SrCa(SO4)2 in P-3m1 by r²SCAN => heat of formation -2.36 eV per atom
CaPtBi in Pnma by r²SCAN => average QTAIM atomic volume of Ca 14.2 Å³, average QTAIM atomic volume of Pt 29.7 Å³, average QTAIM atomic volume of Bi 28.0 Å³
RbInAl2Cl8 in R-3 by r2SCAN+rVV10 => heat of formation -1.85 eV per atom
ZrSnPo in P4/nmm, 119Sn Mössbauer parameters by r2SCAN+rVV10 => δ(Sn) relative to CaSnO3 or SnO2 1.86 mm/s, Sn quadrupole splitting 1.64 mm/s, Vzz at the Sn nucleus -19.8 ×10²¹ V/m², asymmetry parameter η of the Sn EFG tensor 0.00